Relaxed structures from a DFT study of these cases:
- the reaction Ca* + 2 Hhfac(g) → Ca vacancy holding 2 H + Ca(hfac)2(g) at a top Ca atom (originally bonded to 5 O) on bare CaO(100)
- the etch reaction CaO(s) + 2 Hhfac(g) → Ca(hfac)2(g) + H2O(g) of bulk CaO (Fm-3m)
- a top Ca atom (originally bonded to 5 O) carrying 1 hfac (the surface has 1 H on its O atoms) on bare CaO(100)

They can include metastable forms and reference structures, such as a clean host or a free molecule. Learned potentials proposed many of the starting structures, and made any amorphous part.

A slab (C10Ca48F12H4O52), relaxed in r2SCAN+rVV10 with the first 24 atoms held:
126
Lattice="12.1866 0 0 4.6871 11.2492 0 0 0 27.5" pbc="T T F"
O 0 0.001 6.023
Ca 9.844 0.47 6
O 7.499 0.938 6.024
Ca 5.157 1.407 6
O 2.812 1.876 6.024
Ca 12.656 2.345 6
O 10.311 2.813 6.023
Ca 7.969 3.282 6
O 5.623 3.75 6.023
Ca 3.282 4.218 6.001
O 13.123 4.688 6.023
Ca 10.781 5.157 6.001
O 8.436 5.625 6.024
Ca 6.093 6.094 6
O 3.749 6.563 6.024
Ca 13.593 7.032 6
O 11.249 7.5 6.023
Ca 8.906 7.969 6
O 6.562 8.437 6.024
Ca 4.219 8.906 6.001
O 14.061 9.375 6.024
Ca 11.718 9.844 6
O 9.374 10.313 6.023
Ca 7.031 10.781 6
O 9.844 0.471 8.35
O 5.155 1.406 8.349
O 7.971 3.283 8.345
O 3.28 4.219 8.349
O 6.095 6.093 8.342
O 13.592 7.03 8.345
O 4.218 8.907 8.347
O 11.717 9.844 8.343
O 7.031 10.781 8.343
Ca 0.002 0.003 8.368
Ca 7.501 0.939 8.363
Ca 2.809 1.875 8.368
O 12.654 2.346 8.351
Ca 10.314 2.807 8.368
Ca 5.625 3.747 8.363
Ca 13.128 4.683 8.366
O 10.78 5.157 8.362
Ca 8.431 5.621 8.363
Ca 3.75 6.562 8.362
Ca 11.256 7.504 8.362
O 8.907 7.967 8.361
Ca 6.557 8.441 8.362
Ca 14.061 9.378 8.363
Ca 9.373 10.318 8.364
Ca 10.777 5.154 10.728
Ca 6.081 6.09 10.742
Ca 13.608 7.031 10.748
Ca 8.911 7.971 10.724
Ca 4.202 8.912 10.746
Ca 11.717 9.86 10.745
O 12.184 0.002 10.776
Ca 9.85 0.469 10.76
O 7.501 0.941 10.76
Ca 5.151 1.409 10.754
O 2.812 1.878 10.777
Ca 12.649 2.341 10.775
O 10.316 2.823 10.79
Ca 7.973 3.27 10.752
O 5.624 3.747 10.767
Ca 3.292 4.215 10.752
O 13.117 4.688 10.781
O 8.445 5.631 10.784
O 3.749 6.562 10.765
O 11.243 7.498 10.774
O 6.569 8.432 10.762
O 14.061 9.377 10.767
O 9.373 10.302 10.778
Ca 7.035 10.785 10.756
O 6.08 6.112 13.046
O 9.846 0.456 13.091
Ca 7.498 0.938 13.124
O 5.154 1.422 13.085
O 12.661 2.36 13.102
O 7.964 3.257 13.062
O 3.291 4.209 13.087
Ca 13.234 4.66 13.132
O 10.769 5.203 13.052
O 13.611 7.012 13.059
Ca 11.387 7.617 13.137
O 8.934 7.94 13.067
Ca 6.45 8.465 13.092
O 4.205 8.911 13.078
O 11.721 9.877 13.053
O 7.024 10.756 13.051
Ca 0.015 0.005 13.177
Ca 2.803 1.859 13.165
Ca 10.294 2.705 13.227
Ca 5.598 3.729 13.154
Ca 8.301 5.516 13.164
Ca 3.752 6.563 13.173
Ca 14.087 9.396 13.157
Ca 9.387 10.419 13.211
H 10.718 5.176 14.025
H 8.943 7.935 14.041
O 10.632 3.952 15.391
O 8.257 6.479 15.361
O 11.312 6.8 15.352
O 8.821 9.371 15.388
F 6.398 4.641 15.649
F 13.245 8.562 15.65
F 3.089 0.49 15.733
F 4.868 6.171 15.844
C 12.354 6.34 15.84
C 7.175 6.91 15.783
C 7.652 9.353 15.81
F 5.776 10.864 15.796
F 11.47 1.58 16.005
C 11.743 3.939 15.954
F 14.681 6.974 16.01
C 6.79 8.252 15.99
C 12.661 4.993 16.122
C 6.13 5.844 16.2
C 7.054 10.718 16.224
C 13.422 7.375 16.273
H 5.8 8.443 16.385
F 1.273 2.337 16.462
C 12.143 2.589 16.581
H 13.6 4.774 16.613
F 6.132 5.679 17.526
F 13.345 7.609 17.588
F 7.032 10.848 17.555
F 11.849 2.572 17.889

A slab (C10Ca48F12H4O52), relaxed in r2SCAN+rVV10 with the first 24 atoms held:
126
Lattice="12.1866 0 0 4.6871 11.2492 0 0 0 27.5" pbc="T T F"
O 0 0.001 6.023
Ca 9.844 0.47 6
O 7.499 0.938 6.024
Ca 5.157 1.407 6
O 2.812 1.876 6.024
Ca 12.656 2.345 6
O 10.311 2.813 6.023
Ca 7.969 3.282 6
O 5.623 3.75 6.023
Ca 3.282 4.218 6.001
O 13.123 4.688 6.023
Ca 10.781 5.157 6.001
O 8.436 5.625 6.024
Ca 6.093 6.094 6
O 3.749 6.563 6.024
Ca 13.593 7.032 6
O 11.249 7.5 6.023
Ca 8.906 7.969 6
O 6.562 8.437 6.024
Ca 4.219 8.906 6.001
O 14.061 9.375 6.024
Ca 11.718 9.844 6
O 9.374 10.313 6.023
Ca 7.031 10.781 6
O 9.839 0.47 8.343
O 12.659 2.342 8.344
O 3.283 4.216 8.344
O 10.777 5.157 8.338
O 6.095 6.092 8.342
O 13.591 7.033 8.345
O 4.218 8.907 8.344
O 7.036 10.783 8.345
Ca 7.501 0.933 8.369
O 5.159 1.405 8.375
Ca 2.814 1.874 8.365
Ca 10.316 2.814 8.361
O 7.965 3.279 8.365
Ca 5.62 3.756 8.364
Ca 13.123 4.691 8.361
Ca 8.438 5.627 8.364
Ca 3.749 6.564 8.365
Ca 11.251 7.5 8.365
O 8.907 7.97 8.353
Ca 6.561 8.441 8.363
Ca 14.061 9.372 8.364
O 11.715 9.848 8.353
Ca 9.373 10.309 8.369
Ca 4.689 11.246 8.362
Ca 9.853 0.462 10.744
Ca 5.156 1.411 10.75
Ca 12.67 2.341 10.734
Ca 7.966 3.287 10.734
Ca 6.098 6.11 10.745
O 0.003 0.002 10.759
O 7.485 0.949 10.811
O 2.836 1.87 10.784
O 10.3 2.811 10.755
O 5.631 3.734 10.779
Ca 3.265 4.224 10.752
O 13.124 4.687 10.752
Ca 10.778 5.162 10.751
O 8.433 5.613 10.779
O 3.748 6.566 10.762
Ca 13.594 7.029 10.753
O 11.246 7.503 10.768
Ca 8.904 7.954 10.752
O 6.566 8.442 10.758
Ca 4.215 8.907 10.751
O 14.057 9.375 10.769
Ca 11.718 9.832 10.763
O 9.38 10.326 10.801
Ca 7.026 10.785 10.762
O 9.868 0.48 13.04
O 12.657 2.341 13.049
O 10.795 5.138 13.037
O 6.099 6.131 13.037
Ca 10.432 2.803 13.083
O 7.931 3.284 13.095
Ca 5.532 3.914 13.13
O 3.256 4.233 13.056
Ca 13.132 4.71 13.146
O 13.593 7.041 13.083
O 8.907 7.972 13.088
Ca 6.528 8.439 13.125
O 4.21 8.911 13.075
O 11.704 9.824 13.09
Ca 9.334 10.205 13.141
O 7.035 10.766 13.069
Ca 7.6 0.793 13.199
O 5.221 1.39 13.197
Ca 2.693 1.878 13.206
Ca 8.464 5.724 13.234
Ca 3.733 6.593 13.161
Ca 11.274 7.478 13.153
Ca 14.081 9.347 13.15
Ca 4.681 11.226 13.163
H 5.048 1.552 14.142
H 7.938 3.263 14.068
O 3.638 1.741 15.435
O 8.151 1.715 15.386
O 5.603 3.818 15.427
O 8.875 4.612 15.406
F 11.129 0.023 15.719
F 12.292 4.68 15.698
F 13.777 10.525 15.659
C 9.333 1.667 15.765
C 9.933 4.094 15.79
F 10.86 6.319 15.788
F 4.252 6.519 15.753
C 10.244 2.725 15.954
C 9.869 0.262 16.154
F 1.131 1.39 16.243
C 11.08 5.06 16.2
H 11.234 2.476 16.313
C 4.825 4.276 16.275
C 3.251 2.417 16.416
F 6.275 6.172 16.466
C 5.021 5.77 16.623
C 3.738 3.634 16.888
C 2.047 1.801 17.148
F 9.885 0.118 17.483
F 11.218 5.093 17.529
H 3.22 4.127 17.694
F 2.423 0.724 17.85
F 4.618 6.1 17.851
F 1.42 2.64 17.987

A slab (C10Ca48F12H4O52), relaxed in r2SCAN+rVV10 with the first 24 atoms held:
126
Lattice="12.1866 0 0 4.6871 11.2492 0 0 0 27.5" pbc="T T F"
O 0 0.001 6.023
Ca 9.844 0.47 6
O 7.499 0.938 6.024
Ca 5.157 1.407 6
O 2.812 1.876 6.024
Ca 12.656 2.345 6
O 10.311 2.813 6.023
Ca 7.969 3.282 6
O 5.623 3.75 6.023
Ca 3.282 4.218 6.001
O 13.123 4.688 6.023
Ca 10.781 5.157 6.001
O 8.436 5.625 6.024
Ca 6.093 6.094 6
O 3.749 6.563 6.024
Ca 13.593 7.032 6
O 11.249 7.5 6.023
Ca 8.906 7.969 6
O 6.562 8.437 6.024
Ca 4.219 8.906 6.001
O 14.061 9.375 6.024
Ca 11.718 9.844 6
O 9.374 10.313 6.023
Ca 7.031 10.781 6
O 9.842 0.475 8.347
O 5.164 1.41 8.343
O 12.651 2.35 8.347
O 3.276 4.219 8.349
O 6.095 6.09 8.337
O 13.585 7.025 8.348
O 8.91 7.963 8.339
O 4.217 8.906 8.339
O 11.721 9.844 8.348
O 7.032 10.783 8.335
Ca 0.002 0 8.36
Ca 7.501 0.941 8.367
Ca 2.817 1.873 8.361
Ca 10.314 2.811 8.372
O 7.974 3.285 8.373
Ca 5.623 3.75 8.366
Ca 13.12 4.688 8.371
O 10.775 5.153 8.384
Ca 8.432 5.63 8.369
Ca 3.747 6.564 8.361
Ca 11.249 7.5 8.366
Ca 6.562 8.439 8.358
Ca 14.064 9.37 8.363
Ca 9.375 10.314 8.36
Ca 3.28 4.216 10.741
Ca 6.091 6.102 10.742
O 3.73 6.562 10.746
Ca 8.893 7.966 10.745
O 6.563 8.445 10.744
Ca 4.226 8.905 10.74
Ca 11.725 9.854 10.733
O 9.385 10.317 10.747
Ca 7.035 10.78 10.731
Ca 9.848 0.457 10.75
O 7.515 0.951 10.794
Ca 5.169 1.41 10.758
O 2.825 1.878 10.752
Ca 12.669 2.339 10.751
O 10.305 2.833 10.829
Ca 7.969 3.301 10.759
O 5.634 3.745 10.78
O 13.094 4.687 10.814
Ca 10.752 5.156 10.771
O 8.438 5.618 10.811
Ca 13.589 7.02 10.761
O 11.251 7.482 10.781
O 14.059 9.364 10.762
O 4.69 11.246 10.753
O 9.866 0.425 13.043
O 12.696 2.314 13.036
O 6.007 6.101 12.999
O 8.959 8.005 13.019
O 7.042 10.785 13.044
O 5.184 1.401 13.073
Ca 2.826 1.832 13.13
O 7.974 3.284 13.108
O 3.281 4.218 13.061
Ca 3.755 6.588 13.101
O 13.568 7.007 13.103
Ca 11.269 7.617 13.1
O 4.219 8.901 13.064
Ca 14.101 9.361 13.139
O 11.727 9.844 13.062
Ca 9.354 10.314 13.103
Ca 4.719 11.216 13.134
Ca 7.491 0.832 13.185
Ca 10.404 2.66 13.197
Ca 5.519 3.772 13.159
Ca 13.24 4.648 13.202
O 10.687 5.218 13.239
Ca 6.546 8.5 13.17
Ca 8.23 5.861 13.355
H 7.974 3.323 14.076
H 10.799 5.002 14.175
O 9.172 2.147 15.324
O 11.613 3.707 15.321
O 7.27 4.699 15.327
O 7.251 7.558 15.312
F 1.999 1.555 15.707
F 5.204 2.966 15.718
F 14.712 10.148 15.734
C 9.951 1.315 15.815
C 12.03 2.641 15.813
F 1.968 3.722 15.784
F 12.761 11.095 15.753
F 5.757 9.634 15.916
C 11.327 1.454 16.069
C 1.334 2.624 16.228
C 6.422 4.918 16.219
C 6.409 7.361 16.206
C 14.015 11.209 16.225
H 11.858 0.627 16.524
C 5.958 6.136 16.715
C 5.774 3.634 16.769
C 5.806 8.641 16.832
F 6.681 2.814 17.3
F 4.563 8.472 17.304
H 5.211 6.133 17.493
F 1.485 2.568 17.552
F 13.967 11.062 17.55
F 4.808 3.832 17.669
F 6.572 9.076 17.844

A slab (C10Ca48F12H4O52), relaxed in r2SCAN+rVV10 with the first 24 atoms held:
126
Lattice="12.1866 0 0 4.6871 11.2492 0 0 0 27.5" pbc="T T F"
O 0 0.001 6.023
Ca 9.844 0.47 6
O 7.499 0.938 6.024
Ca 5.157 1.407 6
O 2.812 1.876 6.024
Ca 12.656 2.345 6
O 10.311 2.813 6.023
Ca 7.969 3.282 6
O 5.623 3.75 6.023
Ca 3.282 4.218 6.001
O 13.123 4.688 6.023
Ca 10.781 5.157 6.001
O 8.436 5.625 6.024
Ca 6.093 6.094 6
O 3.749 6.563 6.024
Ca 13.593 7.032 6
O 11.249 7.5 6.023
Ca 8.906 7.969 6
O 6.562 8.437 6.024
Ca 4.219 8.906 6.001
O 14.061 9.375 6.024
Ca 11.718 9.844 6
O 9.374 10.313 6.023
Ca 7.031 10.781 6
O 9.842 0.475 8.346
O 5.164 1.41 8.344
O 12.651 2.35 8.348
O 3.276 4.219 8.349
O 6.095 6.09 8.336
O 13.585 7.025 8.347
O 8.91 7.963 8.339
O 4.217 8.907 8.338
O 11.721 9.845 8.348
O 7.033 10.784 8.336
Ca 0.002 0 8.36
Ca 7.501 0.941 8.366
Ca 2.817 1.873 8.362
Ca 10.314 2.81 8.372
O 7.974 3.285 8.373
Ca 5.623 3.75 8.366
Ca 13.12 4.687 8.371
O 10.775 5.152 8.385
Ca 8.433 5.63 8.369
Ca 3.747 6.564 8.36
Ca 11.248 7.5 8.366
Ca 6.562 8.439 8.358
Ca 14.064 9.37 8.362
Ca 9.375 10.314 8.361
Ca 9.847 0.456 10.747
Ca 3.282 4.215 10.74
Ca 6.092 6.103 10.74
O 3.73 6.562 10.744
Ca 8.892 7.965 10.748
O 6.564 8.447 10.745
Ca 4.227 8.905 10.738
Ca 11.724 9.854 10.733
O 9.385 10.319 10.75
Ca 7.035 10.78 10.734
O 7.515 0.951 10.793
Ca 5.17 1.412 10.76
O 2.823 1.879 10.758
Ca 12.667 2.339 10.754
O 10.305 2.832 10.829
Ca 7.969 3.301 10.758
O 5.635 3.745 10.779
O 13.095 4.686 10.814
Ca 10.75 5.155 10.772
O 8.437 5.618 10.811
Ca 13.588 7.021 10.757
O 11.25 7.482 10.78
O 14.059 9.362 10.757
O 4.693 11.247 10.754
O 9.868 0.416 13.034
O 12.691 2.319 13.047
O 6.006 6.107 12.994
O 8.955 8.004 13.022
O 5.186 1.402 13.075
Ca 2.826 1.836 13.136
O 7.986 3.289 13.105
O 3.283 4.221 13.059
Ca 3.755 6.589 13.098
O 13.567 7.007 13.099
Ca 11.267 7.618 13.098
O 4.221 8.9 13.06
Ca 14.101 9.358 13.133
O 11.726 9.845 13.061
Ca 9.356 10.318 13.106
O 7.043 10.789 13.05
Ca 4.716 11.213 13.133
Ca 7.494 0.83 13.19
Ca 10.395 2.652 13.201
Ca 5.521 3.774 13.164
Ca 13.24 4.652 13.189
O 10.691 5.223 13.235
Ca 6.547 8.499 13.173
Ca 8.222 5.855 13.363
H 7.965 3.31 14.072
H 10.806 5.003 14.17
O 9.089 2.03 15.309
O 11.477 3.671 15.336
O 7.143 4.625 15.301
O 7.268 7.486 15.308
F 1.929 1.571 15.735
F 5.022 2.968 15.718
F 1.85 3.738 15.729
F 14.722 10.068 15.709
C 9.894 1.228 15.809
C 11.935 2.613 15.81
F 12.746 10.956 15.788
F 5.789 9.593 15.876
C 11.267 1.406 16.061
C 1.241 2.641 16.214
C 6.315 4.878 16.204
C 6.418 7.32 16.2
C 14.006 11.104 16.228
H 11.821 0.591 16.511
C 5.914 6.115 16.708
C 5.618 3.623 16.761
C 5.869 8.627 16.82
F 6.496 2.773 17.298
F 4.65 8.499 17.362
F 1.396 2.642 17.54
H 5.173 6.144 17.491
F 14.001 10.947 17.553
F 4.663 3.865 17.663
F 6.696 9.078 17.775

A slab (C10Ca48F12H4O52), relaxed in r2SCAN+rVV10 with the first 24 atoms held:
126
Lattice="12.1866 0 0 4.6871 11.2492 0 0 0 27.5" pbc="T T F"
O 0 0.001 6.023
Ca 9.844 0.47 6
O 7.499 0.938 6.024
Ca 5.157 1.407 6
O 2.812 1.876 6.024
Ca 12.656 2.345 6
O 10.311 2.813 6.023
Ca 7.969 3.282 6
O 5.623 3.75 6.023
Ca 3.282 4.218 6.001
O 13.123 4.688 6.023
Ca 10.781 5.157 6.001
O 8.436 5.625 6.024
Ca 6.093 6.094 6
O 3.749 6.563 6.024
Ca 13.593 7.032 6
O 11.249 7.5 6.023
Ca 8.906 7.969 6
O 6.562 8.437 6.024
Ca 4.219 8.906 6.001
O 14.061 9.375 6.024
Ca 11.718 9.844 6
O 9.374 10.313 6.023
Ca 7.031 10.781 6
O 9.842 0.472 8.347
O 5.156 1.404 8.349
O 12.654 2.348 8.346
O 7.969 3.285 8.348
O 3.28 4.219 8.346
O 6.097 6.092 8.341
O 13.59 7.031 8.346
O 4.218 8.907 8.342
O 11.715 9.842 8.35
O 7.033 10.78 8.34
Ca 0.001 0.004 8.363
Ca 7.499 0.939 8.366
Ca 2.81 1.875 8.364
Ca 10.311 2.81 8.366
Ca 5.626 3.746 8.363
Ca 13.127 4.685 8.365
O 10.779 5.16 8.361
Ca 8.432 5.622 8.366
Ca 3.75 6.561 8.361
Ca 11.255 7.505 8.367
O 8.91 7.965 8.369
Ca 6.562 8.439 8.362
Ca 14.058 9.379 8.362
Ca 9.375 10.315 8.368
Ca 3.291 4.214 10.745
Ca 10.773 5.157 10.732
Ca 6.089 6.087 10.742
Ca 13.601 7.032 10.748
Ca 8.92 7.965 10.745
Ca 4.204 8.913 10.729
Ca 7.037 10.786 10.747
O 12.182 0.002 10.76
Ca 9.844 0.475 10.751
O 7.498 0.937 10.769
Ca 5.155 1.407 10.756
O 2.814 1.877 10.766
Ca 12.647 2.343 10.761
O 10.311 2.823 10.778
Ca 7.971 3.276 10.762
O 5.62 3.747 10.765
O 13.119 4.691 10.783
O 8.445 5.634 10.801
O 3.75 6.562 10.754
O 11.245 7.497 10.797
O 6.574 8.433 10.757
O 14.06 9.379 10.762
Ca 11.713 9.851 10.765
O 9.375 10.298 10.791
O 10.779 5.177 13.036
O 6.078 6.116 13.038
O 7.011 10.762 13.036
Ca 0.011 0.009 13.147
O 9.845 0.458 13.082
Ca 7.5 0.942 13.141
O 5.15 1.419 13.086
Ca 2.797 1.858 13.147
O 12.664 2.356 13.078
O 7.943 3.267 13.069
Ca 5.59 3.73 13.149
O 3.28 4.209 13.081
Ca 13.222 4.658 13.125
Ca 3.754 6.566 13.142
O 13.628 7.025 13.062
O 8.95 7.943 13.117
Ca 6.447 8.472 13.072
O 4.206 8.915 13.053
Ca 14.099 9.401 13.125
O 11.729 9.86 13.089
Ca 10.3 2.71 13.218
Ca 8.297 5.52 13.217
Ca 11.412 7.587 13.211
Ca 9.383 10.419 13.219
H 10.779 5.168 14.01
H 8.892 7.95 14.088
O 10.389 3.824 15.333
O 8.039 6.618 15.418
O 11.213 6.56 15.358
O 8.599 9.546 15.395
F 2.825 0.69 15.721
F 6.131 4.812 15.707
F 4.615 6.376 15.713
F 5.523 11.053 15.698
C 6.943 7.077 15.779
C 7.418 9.532 15.772
C 6.559 8.424 15.945
C 5.853 6.042 16.172
C 6.791 10.897 16.17
H 5.553 8.619 16.292
C 10.346 4.037 16.564
C 11.079 6.377 16.586
F 8.649 2.45 16.999
F 10.897 8.705 16.996
F 10.703 1.771 17.14
C 10.662 5.215 17.245
C 9.888 2.815 17.381
C 11.482 7.59 17.447
F 12.817 7.771 17.358
F 5.754 5.951 17.501
F 6.718 11.009 17.499
H 10.585 5.229 18.32
F 9.864 3.017 18.703
F 11.178 7.459 18.745

A slab (C10Ca48F12H4O52), relaxed in r2SCAN+rVV10 with the first 24 atoms held:
126
Lattice="12.1866 0 0 4.6871 11.2492 0 0 0 27.5" pbc="T T F"
O 0 0.001 6.023
Ca 9.844 0.47 6
O 7.499 0.938 6.024
Ca 5.157 1.407 6
O 2.812 1.876 6.024
Ca 12.656 2.345 6
O 10.311 2.813 6.023
Ca 7.969 3.282 6
O 5.623 3.75 6.023
Ca 3.282 4.218 6.001
O 13.123 4.688 6.023
Ca 10.781 5.157 6.001
O 8.436 5.625 6.024
Ca 6.093 6.094 6
O 3.749 6.563 6.024
Ca 13.593 7.032 6
O 11.249 7.5 6.023
Ca 8.906 7.969 6
O 6.562 8.437 6.024
Ca 4.219 8.906 6.001
O 14.061 9.375 6.024
Ca 11.718 9.844 6
O 9.374 10.313 6.023
Ca 7.031 10.781 6
O 9.842 0.471 8.347
O 5.156 1.404 8.349
O 12.654 2.348 8.346
O 7.97 3.285 8.348
O 3.279 4.219 8.346
O 6.097 6.093 8.341
O 13.589 7.031 8.347
O 4.218 8.907 8.342
O 11.715 9.842 8.349
O 7.033 10.78 8.34
Ca 0.001 0.004 8.363
Ca 7.499 0.938 8.366
Ca 2.811 1.875 8.365
Ca 10.311 2.81 8.366
Ca 5.626 3.746 8.363
Ca 13.127 4.685 8.365
O 10.779 5.16 8.362
Ca 8.432 5.622 8.366
Ca 3.749 6.562 8.361
Ca 11.255 7.505 8.367
O 8.91 7.965 8.368
Ca 6.561 8.439 8.361
Ca 14.058 9.379 8.363
Ca 9.375 10.315 8.367
Ca 3.291 4.214 10.745
Ca 10.774 5.156 10.733
Ca 6.087 6.088 10.74
Ca 8.919 7.966 10.743
Ca 4.205 8.913 10.729
Ca 7.037 10.786 10.747
O 12.182 0.001 10.76
Ca 9.844 0.475 10.752
O 7.499 0.938 10.77
Ca 5.155 1.408 10.755
O 2.814 1.876 10.767
Ca 12.647 2.342 10.761
O 10.312 2.823 10.778
Ca 7.971 3.276 10.762
O 5.621 3.747 10.764
O 13.119 4.691 10.783
O 8.445 5.634 10.801
O 3.748 6.562 10.754
Ca 13.599 7.032 10.751
O 11.245 7.497 10.797
O 6.573 8.433 10.756
O 14.06 9.378 10.763
Ca 11.712 9.851 10.765
O 9.375 10.298 10.789
O 10.787 5.18 13.039
O 6.075 6.114 13.035
O 7.012 10.761 13.039
Ca 0.013 0.009 13.148
O 9.846 0.457 13.083
Ca 7.499 0.944 13.142
O 5.152 1.42 13.085
Ca 2.799 1.858 13.147
O 12.666 2.353 13.076
O 7.946 3.27 13.069
Ca 5.591 3.732 13.149
O 3.281 4.209 13.08
Ca 13.223 4.654 13.126
Ca 3.753 6.565 13.141
O 13.623 7.024 13.072
O 8.946 7.944 13.107
Ca 6.447 8.471 13.075
O 4.206 8.915 13.055
Ca 14.096 9.402 13.123
O 11.729 9.862 13.088
Ca 10.302 2.708 13.222
Ca 8.297 5.522 13.208
Ca 11.407 7.589 13.214
Ca 9.384 10.42 13.218
H 10.776 5.15 14.013
H 8.89 7.951 14.078
O 10.425 3.828 15.332
O 8.01 6.625 15.396
O 11.071 6.622 15.368
O 8.612 9.532 15.39
F 2.872 0.691 15.713
F 6.105 4.83 15.73
F 4.596 6.4 15.707
F 5.559 11.081 15.72
C 6.925 7.092 15.78
C 7.433 9.536 15.775
C 6.56 8.441 15.958
C 5.831 6.066 16.179
C 6.831 10.91 16.176
H 5.561 8.649 16.319
C 10.21 4.076 16.542
C 10.735 6.475 16.558
F 8.548 2.418 16.821
F 11.19 8.803 16.768
F 10.598 1.845 17.233
C 10.347 5.292 17.206
C 9.716 2.855 17.337
C 10.735 7.744 17.44
F 5.721 5.992 17.508
F 6.778 11.027 17.505
F 9.497 8.027 17.883
H 10.104 5.341 18.257
F 11.518 7.577 18.523
F 9.52 3.094 18.639
